Within DFT-LDA, TiNbMo4 [P-3m1] is found to have a cell volume per atom of 15.3 Å³/atom.